DFT results

## Al7B16Bi8CuO48 in No. 1
r2SCAN0 results
density: 4.50 g cm⁻³
energy relative to the most stable decomposition products: 50 meV/atom

## RbSe3Tl in No. 14
r²SCAN results
density: 4.78 g cm⁻³
energy relative to the most stable decomposition products: 43 meV/atom
cohesive energy of the solid: 2.69 eV/atom

## Ag3Dy2RbTe5 in No. 63
r²SCAN results
density: 6.71 g cm⁻³
energy relative to the most stable decomposition products: -17 meV/atom

## AgBiTe in No. 12
r2SCAN+rVV10 results
density: 7.75 g cm⁻³
energy relative to the most stable decomposition products: 163 meV/atom
cohesive energy of the solid: 2.73 eV/atom
total density of states (TDOS) at E_F: 0.11 per eV per atom